Computed values

Q: What does RPBE-D3//r2SCAN+rVV10 give for clean InP(110) with adsorbed Mo(CO)6 (non-dissociative adsorption, θ = 0.68 nm⁻²) (remark: the same calculation in r2SCAN+rVV10 missed its lab check)?
A: The E_slab+ads − E_slab − E_ads,free is -0.43 eV.

Q: What does RPBE//rev-vdW-DF2 give for Si-terminated TiSi(210) (lattice constants b < c < a) with adsorbed CH3CH2CH (remark: the same calculation in rev-vdW-DF2 missed its lab check)?
A: The formation energy w.r.t. CH4(g) + H2(g) is 2.72 eV.

Task: estimate the HSE06 (partly with r2SCAN force constants) + T-matrix result for substitutional Cu (CuC) in cubic diamond (C) (charge state -1, 2 unpaired electrons) (remark: not checked against measurements; leaves out scattering by the defect's spin or reorientation; rough, as its spin state depends on the k-points).
Answer: phonon frequency at the scattering resonance 6.4 THz

Task: estimate the r2SCAN result for a Ga atom (bonded to 5 O; 3.88 Å from the defect) at an O vacancy (charge +2; the missing O was bonded to 1 In and 2 Ga; nearest metals Ga at 1.8 Å, In at 2.3 Å, Ga at 2.7 Å, Ga at 2.8 Å and In at 3.2 Å) in amorphous oxide of In and Ga in the atomic ratio 1:1 (remark: not checked against measurements; a learned potential made the glass; includes a lasting rearrangement of the glass; without the cell's charged background, about 0.2 eV higher per unit of positive charge; with the core hole its sign may differ).
Answer: initial-state chemical shift of the Ga 1s binding energy from its mean in the defect-free film -0.14 eV and Ga 1s binding energy shift without final-state effects, relative to the same atom in the absence of the defect -0.05 eV

Task: estimate the r2SCAN+rVV10 result for benzene adsorbed on amorphous Al2O3 with 7.2 OH per nm² (non-dissociative adsorption, θ = 0.90 nm⁻²) (remark: one small patch, and a learned potential made the glass; the surface is metastable, as it has a lower form).
Answer: d_min(C_ads···H_surf), nonbonded 2.18 Å

Q: What does r2SCAN give for the fluorine-on-oxygen substitutional defect in amorphous indium-gallium-zinc oxide (In:Ga:Zn molar ratio of 1:3:6) (charge +1, as a fluoride ion, with F bonded to Zn at 1.97 Å, Zn at 1.99 Å, In at 2.51 Å) (remark: a learned potential made the glass; a lower form of another sort isn't counted)?
A: The highest harmonic vibrational frequency of the defect atoms (host fixed) is 420 cm-1 and the net atomic charge of that F from Bader analysis is -0.80 e.

Task: estimate the harmonic transition-state theory on RPBE//rev-vdW-DF2 result for the reaction MoO(C6H6)* → MoO* + C6H6* on Mo(110) (remark: the saddle has no imaginary mode on a rigid slab).
Answer: log10 of the forward rate coefficient in s⁻¹ at 200 °C 6.6, log10 of the forward rate coefficient in s⁻¹ at 300 °C 7.7, log10 of the forward rate coefficient in s⁻¹ at 400 °C 8.4 and log10 of the site-normalized backward rate constant in s⁻¹ at unit coverages, 300 °C 8.8

Q: What does r2SCAN+rVV10 give for the reaction GeCl2(g) → GeCl2* (addition to dangling bonds; the Ge atom bridges the two sites) at two neighbouring rebonded atoms at a step's foot (bare Si and bare Si) on otherwise H-terminated Si(001)-(2×1) with rebonded SB steps (4.73 nm² surface cell) (remark: one of the step's bonds has already formed)?
A: The zero-point correction to E_ads before reaction is 0.04 eV.